First-principles data

Q: What does PBEsol+D3 give for Mg substituting for Cu in AgCuS [Pnma] (1 in 8) (remark: doubtful: it includes the strain energy of another functional's geometry)?
A: The energy of substitution is -0.3 eV.

Q: What does DFT (PBEsol) give for PdRuGeSi [P2₁, no. 4]?
A: The DOS near EF (about ±0.2 eV) is 0.155 states/eV per atom.

Task: estimate the DFT (LDA) result for P_Sb in AlSb (substituted fraction x = 1/16) (remark: doubtful: it includes the strain energy of another functional's geometry).
Answer: energy of substitution -0.6 eV

Task: estimate the PBE+D3(BJ) result for In substituting for Mo (site 1 of 4) in Mo4S5Se3 [P3m1] (1 in 12) (remark: doubtful: the moment doesn't fit the electron count, so bands are partly filled on this k-mesh).
Answer: total spin moment per cell 0.751 Bohr magnetons and highest spin moment of any atom 0.187 Bohr magnetons

Q: What does WC give for a B2 AlNi(110) slab [Pm3̄m, no. 221] (t_film = 22.3 Å) (remark: doubtful: it includes the strain energy of another functional's geometry)?
A: The surface energy per unit area is 1.8 J m-2.

Task: estimate the PBEsol+D3(BJ) result for Se_As in GaIn₂AsSb₂ [Pmn2₁, no. 31] (substituted fraction x = 1/4).
Answer: calculated gap between the highest occupied and lowest unoccupied levels 0.000 eV

Task: estimate the optB88-vdW result for neutral Siᵢ in SnSi₅C₄Ge₂ [P1, no. 1] (simulation box of 24 atoms).
Answer: DOS near EF (about ±0.4 eV) 0.133 states/eV per atom

Q: What does MACE-MPA-0 (machine-learned potential) give for TaSrNO₂ [Pmc2₁, no. 26]?
A: The mean atomic volume is 14 Å³/atom.

Q: What does rVV10 give for Cl_Te (site 2 of 2) in TaHf₄S₆Te₄ [P3̄m1, no. 164] (substituted fraction x = 1/16)?
A: The energy of substitution is -1.5 eV.

Task: estimate the PBE+D3(BJ) result for P_S (site 3 of 3) in SnTiS₃Te [P3m1, no. 156] (-0.5% biaxial strain in the (0001) plane (indexed on the ordered cell), 8.33% P doping).
Answer: DOS near EF (about ±0.4 eV) 0.296 states/eV per atom

Task: estimate the DFT (PBE) result for neutral V_Cl (next to 1 Ge and 1 Hg) in HgCs₂GeCl₆ [Amm2, no. 38] (relative to the pure elements, supercell of 30 atoms) (remark: doubtful: it includes the strain energy of another functional's geometry).
Answer: E_f 1.5 eV

Task: estimate the DFT (PBE) result for neutral V_Y in AlB2-type YB₂ [P6/mmm, no. 191] (simulation box of 24 atoms).
Answer: DOS near EF (about ±0.4 eV) 0.305 states/eV per atom

Q: What does DFT (r2SCAN) give for GaBAl4N6 [Cm] (remark: doubtful: it includes the strain energy of another functional's geometry)?
A: The ΔHf is -1.3 eV/atom.

Task: estimate the DFT (LDA) result for a BiSeCl(010) slab [Pnma, no. 62] (t_film = 8.3 Å) (remark: doubtful: it includes the strain energy of another functional's geometry).
Answer: surface energy per unit area 0.4 J m-2

Q: What does DFT (PBEsol) give for neutral V_C in Ge₅Si₂C [P3m1, no. 156] (simulation box of 32 atoms)?
A: The DOS near EF (about ±0.4 eV) is 0.186 states/eV per atom.

Q: What does r2SCAN+rVV10 give for Bi_Te in Sn₂S₂SeTe [P3m1, no. 156] ((0001) biaxial strain ε∥ = -0.75% (ordered-cell indexing), 1 of 4 sublattice sites) (remark: doubtful: it includes the strain energy of another functional's geometry)?
A: The energy of substitution is 0.2 eV.

Q: What does DFT (PBE) give for a Si(001) slab [C2/m, no. 12] (film thickness: 4.7 Å, termination: H)?
A: The distance between the slab's top and bottom atomic planes, not counting H is 4.352 Å and the d_min (non-H atoms only) is 2.340 Å.

Task: estimate the EAM (force field) result for a NiAl₂(112̄0) slab [P3̄m1, no. 164] (t_film = 7.0 Å).
Answer: surface energy per unit area 1.4 J m-2

Task: estimate the optB88-vdW result for an ultrathin sheet of SnTaS₃Se [Pm, no. 6] (1-layer).
Answer: cleavage energy 0.4 J m-2

Task: estimate the r2SCAN+rVV10 result for a hexagonal Ag₂O(101̄1) slab [P3̄m1, no. 164] (t_film = 12.1 Å).
Answer: workfunction 5.3 eV

Task: estimate the DFT (LDA) result for an ultrathin sheet of GaInTeSe (remark: doubtful).
Answer: valence band maximum below the vacuum level 5.5 eV

Q: What does DFT (PBEsol) give for a neutral Si vacancy (site 1 of 2) in Pd2Si [P31m] (27-atom cell)?
A: The average nearest-neighbor outward relaxation at the defect site is 0.048 Å and the maximum host-atom displacement Δr_max is 0.235 Å.

Task: estimate the DFT (PBEsol) result for a NiPtFe(112̄0) slab [P3m1, no. 156] (t_film = 5.3 Å).
Answer: average nearest-neighbour interatomic distance 2.413 Å, film thickness (nucleus to nucleus) 3.989 Å and shortest nearest-neighbor distance 2.341 Å

Task: estimate the DFT (r2SCAN) result for the (11-20) surface of NaMoO2 [R-3m] (7.1 Å film).
Answer: average nearest-neighbour interatomic distance 2.104 Å, film thickness (nucleus to nucleus) 6.338 Å and shortest nearest-neighbor distance 1.984 Å

Task: estimate the DFT (PBEsol) result for an AuRbO₂(100) slab [Cmcm, no. 63] (t_film = 7.1 Å).
Answer: valence band maximum below the vacuum level 3.7 eV

Q: What does MACE-MPA-0+D3(BJ) (machine-learned potential) give for neutral V_Se (site 1 of 6) in ZrHf₃Se₆Te₂ [Pm, no. 6] (relative to the pure elements, supercell of 24 atoms)?
A: The E_f is 3.4 eV.

Task: estimate the r2SCAN+rVV10 result for an ultrathin sheet of Cr₃InO₄Cl₄ [Pmm2, no. 25] (2 monolayers).
Answer: highest spin moment of any atom 2.494 Bohr magnetons

Q: What does HSE06@PBE give for an ultrathin sheet of ordered In₀.₅Ga₀.₅Se [Cm, no. 8] (2 monolayers)?
A: The valence band maximum below the vacuum level is 5.9 eV.

Q: What does TPSS give for a neutral Si-on-Ti antisite in TiSi [Cmmm] (32-atom cell)?
A: The DOS near EF (about ±0.4 eV) is 0.602 states/eV per atom.

Task: estimate the DFT (PBEsol) result for neutral Oᵢ in HfSiC₂ [Cmc2₁, no. 36] (biaxially strained by +1.5% in the (101̄0) plane (ordered-cell indices), supercell of 32 atoms, chemical potentials of the pure elements).
Answer: E_f -2.1 eV

Q: What does DFT (PBE) give for Cd substituting for Cu (site 2 of 2) in Cu3TeS3Cl [Cm] (under -1.6% of biaxial strain in the (10-10) plane, 16.7% Cd)?
A: The lattice parameter a is 7.864 Å, the b is 7.319 Å, the lattice parameter c is 5.936 Å, the average bond length at the dopant site (4 nearest neighbors) is 2.571 Å and the relative variation of the volume per atom is 5.169 %.

Q: What does DFT (PBEsol) give for a CoSc₃C₄(010) slab [Immm, no. 71] (t_film = 4.3 Å)?
A: The DOS near EF (about ±0.2 eV) is 0.554 states/eV per atom.